Calculated properties

formula, symmetry, system, method, computed minimum direct band gap [eV]
sodium bisulfide (NaHS), #11, lattice fixed to that of NaHSe, DFT (LDA), 2.762
ordered SnSe0.5Te0.5, -, "two-dimensional structure, in-plane strain: -1%, biaxial", evGW0@r2SCAN, 1.573
dibromogermane (GeH2Br2), #15, -, evGW0@r2SCAN, 7.393
ordered MgS0.2Se0.8, #71, -, DFT-PBEsol, 1.781